{"compound": "rhombohedral Ba2BiTaO6", "method": "r2SCAN", "remark": "doubtful: two programs disagree under PBEsol", "static εr": 115.2}
{"compound": "CsRb2At3", "space_group": "P-3m1, trigonal", "system": "(0001) plane strained biaxially by +0.5%", "method": "PBEsol", "static εr": 5.6}
{"compound": "rhombohedral KNbO3", "space_group": "R3m", "system": "-1.5% uniaxial strain along [1-100]", "lab value": "unstrained KNbO3 (Amm2): static permittivity 700 (293 K, approximate value)", "method": "r2SCAN", "static εr": 83.2}
{"compound": "Cu3TaS2Te2", "space_group": "Cmm2, orthorhombic", "system": "[010] axis strained uniaxially by +1.5%", "method": "PBEsol", "static εr": 8.5}
{"compound": "Sr2CaPbTe4", "space_group": "P2/m, monoclinic", "system": "[001] axis strained uniaxially by +1.5%", "method": "r2SCAN", "static εr": 17.7}
{"compound": "CsCaP", "space_group": "P4/nmm, tetragonal", "system": "(001) plane strained biaxially by +1%, remaining dimensions unchanged", "method": "r2SCAN", "static εr": 12.0}
{"compound": "SrAgSCl", "space_group": "P4/nmm, tetragonal", "system": "[001] axis strained uniaxially by -1.2%", "method": "r2SCAN+D3(BJ)-ATM", "static εr": 23.1}
{"compound": "NaScAg2Cl6", "space_group": "R3", "system": "+0.75% biaxial strain in the (0001) plane", "method": "PBEsol", "static εr": 10.3}